* HF₂⁻-induced splitting of the Si–O bond in the borosilicate glass model SiF₃-OB(OH)₂ under aqueous conditions, 3 further explicit waters, etchant at 1 mol/L, associative path: LC-ωPBE-D3(BJ)/SMD//B3LYP-D4 (remark: this method missed its lab check) ΔGRC relative to isolated reactants (T = 25 °C) 20.8 kJ mol⁻¹, ΔG(INT1, adduct) at 25 °C relative to separated reactants -25.9 kJ mol⁻¹, ΔG‡ of TS2 (Si–O bond making with H transfer, 25 °C) measured from the separated reactants -2.9 kJ mol⁻¹, Gibbs free energy of the second intermediate (adduct) relative to the separated reactants at 25 °C -21.4 kJ mol⁻¹, G(TS3, 2 H transfers) − ΣG(isolated reactants) at 25 °C -18.0 kJ mol⁻¹, G_rel of the 3rd intermediate (adduct, T = 25 °C, zero at isolated reactants) -20.3 kJ mol⁻¹
* the aqueous cleavage of the Ge-Ge bond of Ge(GeH3)(OH)2-GeH3 (a cluster model of germanium) by NH2O⁻, 3 further explicit waters, etchant at 1 mol/L, associative path: PBE0-D3(BJ)/SMD//B3LYP-D4 (remark: this method missed its lab check) ΔGRC relative to isolated reactants (T = 25 °C) -7.4 kJ mol⁻¹, ΔG(INT1, adduct) at 25 °C relative to separated reactants 13.2 kJ mol⁻¹, ΔG(TS2, Ge–Ge cleavage) vs. separated reactants at 25 °C 58.0 kJ mol⁻¹, relative Gibbs energy ΔG of INT2 (bond cleaved, incoming group bound to the central atom, 25 °C, separated reactants as zero) 45.4 kJ mol⁻¹, free energy of the H-transfer transition state TS3 relative to the isolated reactants at 25 °C 69.3 kJ mol⁻¹, free energy of the product complex with respect to the isolated reactants at 25 °C 11.5 kJ mol⁻¹
* the aqueous cleavage of the Ga-P bond of Ga(OH)2(H2O)-PH2 (a cluster model of GaP) by HF2⁻, 3 further explicit waters, etchant at 1 mol/L, a path on which the metal first binds the new group: ωB97M-V/SMD//B3LYP-D4 (remark: this method missed its lab check; includes the metal's uptake of water; the metal may hold too few waters) ΔGRC relative to isolated reactants (T = 25 °C) -5.6 kJ mol⁻¹, G(TS1) − G(separated reactants) for Ga–F bond formation with H transfer at 25 °C 25.6 kJ mol⁻¹, ΔG for forming the first intermediate, with the bond unbroken and a new non-water ligand on the metal, from the separate reactants at 25 °C -22.6 kJ mol⁻¹, G_rel of the 2nd TS (H transfer, 25 °C, reference: reactants at infinite separation) 35.1 kJ mol⁻¹, Gibbs free energy of the second intermediate (bond intact, new non-water ligand on the metal) relative to the separated reactants at 25 °C -4.8 kJ mol⁻¹, free energy of the product complex with respect to the isolated reactants at 25 °C -46.1 kJ mol⁻¹
* the aqueous oxidation of the Ge-Sn bond of GeF3-SnH3 (a cluster model of GeSn) by H2O2, 3 further explicit waters, etchant at 1 mol/L, multistep oxidation: ωB97M-V/C-PCM//B3LYP-D4 (remark: this method missed its lab check) ΔGRC relative to isolated reactants (T = 25 °C) 16.7 kJ mol⁻¹, Gibbs energy at 25 °C of intermediate 1 (bond not yet cleaved) with respect to the infinitely separated reactants 24.2 kJ mol⁻¹, Gibbs energy of the second transition state relative to the separated reactants (Ge-O forms and Sn-O breaks, 25 °C) 26.4 kJ/mol, Gibbs free energy of the second intermediate (adduct) relative to the separated reactants at 25 °C 24.3 kJ mol⁻¹, Gibbs energy of the third transition state relative to the separated reactants (Sn-O forms, Ge-Sn breaks and Ge-O breaks, 25 °C) 76.4 kJ/mol, Gibbs energy of the third intermediate relative to the separated reactants (with the bond broken and nothing in its place, 25 °C) 26.5 kJ/mol
* H₃PO₄-mediated Si–N bond cleavage in the Si(OH)₃-N(SiH₃)₂ cluster model of SiN_x in water, 3 further explicit waters, etchant at 1 mol/L, associative path: LC-ωPBE-D3(BJ)/SMD//B3LYP-D4 (remark: this method missed its lab check) ΔGRC relative to isolated reactants (T = 25 °C) 33.0 kJ mol⁻¹, relative Gibbs energy of TS1 (Si-O formation, 25 °C, separated reactants taken as zero) 75.2 kJ mol⁻¹, G(adduct intermediate) − G(separated reactants) at 25 °C 31.2 kJ mol⁻¹, ΔG(isolated reactants → transition state 2) for cleavage of the Si–N bond at 25 °C 34.8 kJ mol⁻¹, free energy of the product complex with respect to the isolated reactants at 25 °C -4.2 kJ mol⁻¹
* aqueous cleavage of the Si-Ge bond of Si(OSiH3)(GeH3)2-GeH3 (a cluster model of SiGe under its native oxide) by F⁻, 3 further explicit waters, etchant at 1 mol/L, associative path: LC-ωPBE-D3(BJ)/SMD//B3LYP-D4 (remark: this method missed its lab check) ΔGRC relative to isolated reactants (T = 25 °C) 37.5 kJ mol⁻¹, relative Gibbs energy of TS1 (Si-F formation, 25 °C, separated reactants taken as zero) 73.6 kJ mol⁻¹, ΔG(INT1, adduct) at 25 °C relative to separated reactants 52.6 kJ mol⁻¹, relative Gibbs energy ΔG of INT2 (bond cleaved, incoming group bound to the central atom, 25 °C, separated reactants as zero) 66.1 kJ mol⁻¹, ΔG‡ of TS3 for Si–O formation with H transfer at 25 °C, measured from the separated reactants 81.0 kJ mol⁻¹, free energy of the product complex with respect to the isolated reactants at 25 °C -30.5 kJ mol⁻¹
* the aqueous cleavage of the Si-Si bond of SiH(OSiH3)2-SiH3 (a cluster model of silicon's native oxide) by HF, 3 further explicit waters, etchant at 1 mol/L, associative path: ωB97M-V/C-PCM//B3LYP-D4 (remark: this method missed its lab check) ΔGRC relative to isolated reactants (T = 25 °C) 41.0 kJ mol⁻¹, relative Gibbs free energy of TS1 (Si-F bond forming and 2 H transfers, 25 °C, separated reactants set to zero) 60.1 kJ mol⁻¹, ΔG(INT1, adduct) at 25 °C relative to separated reactants 57.9 kJ mol⁻¹, ΔG(TS2, Si–Si cleavage) vs. separated reactants at 25 °C 104.9 kJ mol⁻¹, relative Gibbs energy ΔG of INT2 (bond cleaved, incoming group bound to the central atom, 25 °C, separated reactants as zero) 77.4 kJ mol⁻¹, free energy of the product complex with respect to the isolated reactants at 25 °C -102.2 kJ mol⁻¹
* breaking of the Si-N bond by OH⁻(aq) in SiN_x modeled as the cluster Si(NH₂)₂F-NH₂, 3 further explicit waters, etchant at 1 mol/L, associative path: DLPNO-CCSD(T)/CBS//B3LYP-D4 plus ωB97M-V/SMD solvation (remark: this method missed its lab check) ΔGRC relative to isolated reactants (T = 25 °C) 32.7 kJ mol⁻¹, G(TS1) − G(separated reactants) for Si–O bond formation with H transfer at 25 °C 67.0 kJ mol⁻¹, ΔG(INT1, adduct) at 25 °C relative to separated reactants 2.1 kJ mol⁻¹, G_rel of the 2nd TS (H transfer, 25 °C, reference: reactants at infinite separation) 13.1 kJ mol⁻¹, Gibbs free energy of the second intermediate (adduct) relative to the separated reactants at 25 °C -2.4 kJ mol⁻¹, G_rel of the 3rd intermediate (adduct, T = 25 °C, zero at isolated reactants) -4.4 kJ mol⁻¹
* Si–N bond cleavage by F⁻ in the silicon nitride cluster model Si(OH)₃-NH₂ in aqueous solution, 1 further explicit water, etchant at 1 mol/L, associative path: DLPNO-CCSD(T)/CBS//B3LYP-D4 plus ωB97M-V/SMD solvation (remark: this method missed its lab check; with so few waters the separated reactants lie too high, so the etchant seems too reactive) ΔGRC relative to isolated reactants (T = 25 °C) -9.9 kJ mol⁻¹, relative Gibbs energy of TS1 (Si-F formation, 25 °C, separated reactants taken as zero) 9.0 kJ mol⁻¹, ΔG(INT1, adduct) at 25 °C relative to separated reactants -8.7 kJ mol⁻¹, G_rel of the 2nd TS (H transfer, 25 °C, reference: reactants at infinite separation) 13.4 kJ mol⁻¹, Gibbs free energy of the second intermediate (adduct) relative to the separated reactants at 25 °C 4.8 kJ mol⁻¹, G_rel of the 3rd intermediate (adduct, T = 25 °C, zero at isolated reactants) -5.2 kJ mol⁻¹
* breaking of the Si-N bond by OH⁻(aq) in SiN_x modeled as the cluster Si(OH)₃-NHSiH₃, 3 further explicit waters, etchant at 1 mol/L, associative path: PBE0-D3(BJ)/SMD//B3LYP-D4 (remark: this method missed its lab check) ΔGRC relative to isolated reactants (T = 25 °C) -14.0 kJ mol⁻¹, relative Gibbs energy of TS1 (Si-O formation, 25 °C, separated reactants taken as zero) 41.3 kJ mol⁻¹, ΔG(INT1, adduct) at 25 °C relative to separated reactants 17.5 kJ mol⁻¹, G_rel of the 2nd TS (H transfer, 25 °C, reference: reactants at infinite separation) 45.8 kJ mol⁻¹, Gibbs free energy of the second intermediate (adduct) relative to the separated reactants at 25 °C 36.7 kJ mol⁻¹, ΔG(TS3, Si–N cleavage) vs. separated reactants at 25 °C 36.9 kJ mol⁻¹
* wet-etch step in which aqueous OH⁻ cleaves the Si-Si dimer bond of SiF-Si on the H-capped nine-atom Si(100) cage representing silicon, 3 further explicit waters, etchant at 1 mol/L, associative path: ωB97M-V/SMD//B3LYP-D4 (remark: this method missed its lab check) ΔGRC relative to isolated reactants (T = 25 °C) 32.3 kJ mol⁻¹, G(TS1) − G(separated reactants) for Si–O bond formation with H transfer at 25 °C 37.4 kJ mol⁻¹, ΔG(INT1, adduct) at 25 °C relative to separated reactants -31.3 kJ mol⁻¹, ΔG(TS2, Si–Si cleavage) vs. separated reactants at 25 °C -22.6 kJ mol⁻¹, relative Gibbs energy ΔG of INT2 (bond cleaved, incoming group bound to the central atom, 25 °C, separated reactants as zero) -33.3 kJ mol⁻¹, free energy of the H-transfer transition state TS3 relative to the isolated reactants at 25 °C -20.0 kJ mol⁻¹
* Ge-N scission by HF at an oxidized Ge nitride surface (aqueous, cluster model Ge(OH)₃-NHGe(OH)₃), 3 further explicit waters, etchant at 1 mol/L, associative path: ωB97M-V/SMD//B3LYP-D4 (remark: this method missed its lab check) ΔGRC relative to isolated reactants (T = 25 °C) 20.3 kJ mol⁻¹, G(TS1) − G(separated reactants) for Ge–F bond formation with H transfer at 25 °C 25.3 kJ mol⁻¹, ΔG(INT1, adduct) at 25 °C relative to separated reactants 15.7 kJ mol⁻¹, G_rel of the 2nd TS (H transfer, 25 °C, reference: reactants at infinite separation) 23.6 kJ mol⁻¹, Gibbs free energy of the second intermediate (adduct) relative to the separated reactants at 25 °C -20.2 kJ mol⁻¹, ΔG(TS3, Ge–N cleavage) vs. separated reactants at 25 °C 1.0 kJ mol⁻¹
* the aqueous cleavage of the Ge-H bond of GeH(GeH3)2-H (a cluster model of germanium) by HF2⁻, no further explicit waters, etchant at 1 mol/L, direct path with no adduct: ωB97M-V/C-PCM//B3LYP-D4 (remark: this method missed its lab check; with so few waters the separated reactants lie too high, so the etchant seems too reactive) ΔGRC relative to isolated reactants (T = 25 °C) 26.8 kJ mol⁻¹, ΔG‡ vs. separated reactants (Ge–F formation, Ge–H cleavage, H transfer, 25 °C) 125.6 kJ mol⁻¹, free energy of the product complex with respect to the isolated reactants at 25 °C 15.0 kJ mol⁻¹
* Si–Si bond rupture in aqueous medium with HF as the etching species (silicon represented by the cluster Si(OH)₃–SiH₃), 1 further explicit water, etchant at 1 mol/L, associative path: ωB97M-V/C-PCM//B3LYP-D4 (remark: this method missed its lab check) ΔGRC relative to isolated reactants (T = 25 °C) 19.0 kJ mol⁻¹, relative Gibbs free energy of TS1 (Si-F bond forming and 2 H transfers, 25 °C, separated reactants set to zero) 83.9 kJ mol⁻¹, G(adduct intermediate) − G(separated reactants) at 25 °C 17.5 kJ mol⁻¹, free energy of the second transition state (Si–Si bond breaking with hydrogen transfer) with respect to the isolated reactants at 25 °C 110.2 kJ mol⁻¹, free energy of the product complex with respect to the isolated reactants at 25 °C -116.0 kJ mol⁻¹
* oxidation of the Si-Si linkage in SiH(SiH₃)F-SiH₃ (a molecular model of silicon) in aqueous media with H₂O₂ as the oxidant, 3 further explicit waters, etchant at 1 mol/L, multistep oxidation: LC-ωPBE-D3(BJ)/SMD//B3LYP-D4 (remark: this method missed its lab check) ΔGRC relative to isolated reactants (T = 25 °C) 23.0 kJ mol⁻¹, G(adduct intermediate) − G(separated reactants) at 25 °C 41.0 kJ mol⁻¹, Gibbs free energy of TS2 (Si–O formation, Si–Si and O–O cleavage, H transfer) relative to the separated reactants at 25 °C 88.3 kJ mol⁻¹, free energy of the product complex with respect to the isolated reactants at 25 °C -492.2 kJ mol⁻¹
* breaking of the Ge-Si bond in a cluster model of SiGe, Ge(OH)₂F-SiH₃, on reaction with HF in the aqueous phase, 3 further explicit waters, etchant at 1 mol/L, associative path: r2SCAN-D4/SMD//B3LYP-D4 (remark: this method missed its lab check) ΔGRC relative to isolated reactants (T = 25 °C) 17.3 kJ mol⁻¹, relative Gibbs free energy of TS1 (Ge-F bond forming and 2 H transfers, 25 °C, separated reactants set to zero) 20.8 kJ mol⁻¹, G(adduct intermediate) − G(separated reactants) at 25 °C 11.6 kJ mol⁻¹, G(TS2) − G(separated reactants) for Ge–Si bond breaking with H transfer at 25 °C 164.2 kJ mol⁻¹, free energy of the product complex with respect to the isolated reactants at 25 °C -4.9 kJ mol⁻¹